r²SCAN gives V5Ni in Cmmm (at 6 GPa) a DOS within ~0.2 eV of E_F of 1.134 states/eV per atom. HSE gives LiCo2Si in Fm-3m a DOS within ~0.2 eV of E_F of 0.242 states/eV per atom and a ⟨v_F⟩ of 8.385 10⁵ m/s. r²SCAN gives MgZrIn6 in P4/mmm a DOS within ~0.2 eV of E_F of 0.456 states/eV per atom. GGA-PBEsol gives BaZnSi in P-6m2 a DOS within ~0.2 eV of E_F of 0.539 states/eV per atom, a ⟨v_F⟩ of 2.190 10⁵ m/s, a G_Hill of 32.85 GPa, an aggregate Young's modulus Y (VRH) of 80.68 GPa, a C11 of 102.9 GPa and a C12 of 31.90 GPa. LDA gives Mo2RhAl in Pmmm a DOS within ~0.2 eV of E_F of 0.577 states/eV per atom and a ⟨v_F⟩ of 4.194 10⁵ m/s. HISS gives FePt2Hg in P4/mmm (on the lattice of FePt2Zn) a DOS within ~0.2 eV of E_F of 0.247 states/eV per atom, a spin polarization P close to the Fermi level of -40.81 % and a maximum site-projected spin moment of 3.659 Bohr magnetons. rev-vdW-DF2 gives WRuCoNi in Pmmm (+1% biaxial strain in the (001) plane) a DOS within ~0.2 eV of E_F of 0.759 states/eV per atom, a ⟨v_F⟩ of 2.687 10⁵ m/s, a spin polarization P close to the Fermi level of -30.36 % and a maximum site-projected spin moment of 0.567 Bohr magnetons. revTPSS predicts that PdIn2SnBi in P3m1 has a DOS within ~0.2 eV of E_F of 0.457 states/eV per atom.